DFT results

Crystal; Space group; Functional; Remark; Result; observed
silver molybdenum oxide Ag2MoO4; No. 227; HSEsol; the highest polar mode's; transverse optical phonon frequency at the Γ point 813 cm-1; -
orthorhombic GaLaO3; No. 62; MS2; -; "C33 323 GPa; C44 95.9 GPa; C66 94.4 GPa"; -
cubic SrF2; Fm-3m; optB86b-vdW; -; "C33 123 GPa; C44 31.4 GPa; C66 31.4 GPa"; C44 = 31.8 GPa (single crystal)
sphalerite-type CuF; -; r2SCAN meta-GGA; -; volume 13.7 Å3/atom; -